Calculated properties

r2SCAN+rVV10 predicts that a t-Hf<sub>0.5</sub>Zr<sub>0.5</sub>O<sub>2</sub> (112) slab in vacuum (P42/nmc, 8 cation layers) ((hkl) in the 3.6 × 3.6 × 5.2 Å cell setting, Hf/Zr ordered in alternate planes, in-plane ε<sub>xx</sub> = ε<sub>yy</sub> = -1.5%, no adsorbates) (remark: not checked against measurements) has an average cation Bader charge in cation layer 1 from the surface (averaged over both surfaces) of 2.60 e, an average cation Bader charge in cation layer 2 from the surface (averaged over both surfaces) of 2.64 e, an average cation Bader charge in cation layer 3 from the surface (averaged over both surfaces) of 2.68 e and an average cation Bader charge in cation layer 4 from the surface (averaged over both surfaces) of 2.67 e.
BEEF-vdW on rescaled rev-vdW-DF2 geometries predicts that a single Ta-for-Ti substitution in the top atomic plane of the Si/Ti-terminated C54-TiSi<sub>2</sub>(131) slab (axis convention a < b < c) (remark: the same calculation in rev-vdW-DF2 missed its lab check on pure metals) has an E<sub>f</sub>(Ta_Ti) with respect to solid Ta and Ti of 0.84 eV and a ΔE<sub>seg</sub> (this site minus the equivalent site at 4.6 Å depth) of 0.67 eV.
RPBE on r2SCAN geometries predicts that solute Os atoms in Ti<sub>5</sub>Si<sub>3</sub> in P6<sub>3</sub>/mcm, hexagonal (chemical potentials bounded by the elemental phases or spontaneous vacancy formation, competing compounds not considered) (remark: not checked against measurements; a lower, disordered structure isn't counted; this route is in doubt) has an equilibrium E<sub>a</sub> for interstitial diffusion from the ground-state site, Ti-rich of 2.15 eV and an equilibrium E<sub>a</sub> for interstitial diffusion from the ground-state site, Si-rich of 2.82 eV.
transition-state theory on RPBE with r2SCAN+rVV10's prefactor gives a lone Co adatom on the Au-alloyed Ta(110) surface, with Au in 25% of top-layer sites (remark: not checked against measurements; the added element's arrangement is assumed; the prefactor is assumed, and may be tenfold off) an adatom-surface atom exchange rate per path at 25 °C of 1200 s⁻¹, an adatom-surface atom exchange rate per path at 100 °C of 95000 s⁻¹, an adatom-surface atom exchange rate per path at 250 °C of 1.4e+07 s⁻¹ and an adatom-surface atom exchange rate per path at 400 °C of 2.3e+08 s⁻¹.
RPBE//r2SCAN+rVV10 gives the reaction O-H* + Sn(NMe2)4 → O-Sn(NMe2)3* + HNMe2 (first ligand exchange) on hydroxylated β-Ga<sub>2</sub>O<sub>3</sub>(010), with 5.8 terminal OH and 5.8 bridging OH per nm² (simulation box cross-sectional area: 1.37 nm2) (remark: not checked against measurements) an energy change on reactant adsorption (adsorbed minus separated) of 1.20 eV, a ΔE<sub>rxn</sub> (separated reactants → separated products) of -0.11 eV, a reaction energy from separated reactants to separated products at the most favorable site found of 0.42 eV, a ΔE<sub>rxn</sub> from separated reactants to products still adsorbed on the surface of 0.67 eV and a desorption energy E<sub>des</sub> of the gaseous product of -0.78 eV.
rev-vdW-DF2//r2SCAN+rVV10 gives the etch step (*Si)(*SiF)2SiF + Cl(g) → (*Si)(*SiF)SiClF + *SiF• (Cl• breaking the Si-Si chain bond) on Si(110), with one F on each top Si atom (1.25 nm² cell) (remark: not checked against measurements; other bonds change too; without the halogen atom's spin-orbit coupling) a product energy minus the sum of the isolated reactant energies of -1.13 eV.
rev-vdW-DF2 predicts that one germanium atom incorporated on the nickel sublattice of NiSi at 5.0 Å below the Ni/Si-terminated (010) face (unit cell with b < a < c) (remark: this method missed its lab check on pure metals) has a Ge-on-Ni substitutional formation energy E<sub>form</sub> with chemical potentials from the elemental solids (Ni ferromagnetic) of 3.14 eV.
r²SCAN gives an O atom (bonded to 3 In; 3.54 Å from the defect) at interstitial H (charge -1; as a hydroxyl; nearest metals Ga at 2.5 Å, Zn at 2.7 Å, In at 2.7 Å, Ga at 3.0 Å and In at 3.0 Å) in amorphous indium gallium zinc oxide with an atomic ratio of In:Ga:Zn = 1:4:1 (remark: not checked against measurements; a learned potential made the glass; it may ionize in a larger cell; metals trap two of the electrons, and in HSE06 such forms are almost never as stable as charge +1; includes a lasting rearrangement of the glass; without the cell's charged background, about 0.2 eV higher per unit of positive charge; with the core hole its sign may differ) an initial-state O 1s core-level binding energy shift relative to the O average in the defect-free film of -0.89 eV and an O 1s BE shift (initial state only, same atom, defective minus pristine) of -0.19 eV.